First-principles data

F substituting for O in NiTiO3 [R3c] (1 in 24) was studied in r2SCAN+rVV10 (remark: not the ground state; doubtful: it includes the strain energy of another functional's geometry), where its substitution energy E_sub equals 0.37 eV. Within PBEsol, a (100) slab of ordered CdSn0.5Ge0.5As2 [I-42m, tetragonal] (5.9 Å slab) is found to have an electron affinity (EA) of 4.69 eV. Within r²SCAN, a (010) slab of Ba2GeO2S2 [P21/m, monoclinic] (6.1 Å slab) is found to have a specific surface energy of 0.37 J m⁻². The point defect Zn(Co)[0] in Sc4CoZnGa2 [R-3m, rhombohedral] (32-atom supercell) was studied in r²SCAN, where its electronic DOS in a window of about ±0.4 eV centered on the Fermi energy equals 0.472 states/eV per atom, its spin polarization near E_F equals 3.82 %, its total spin magnetic moment of the cell equals 1.328 μB and its largest local spin magnetic moment μ_spin equals 1.669 μB.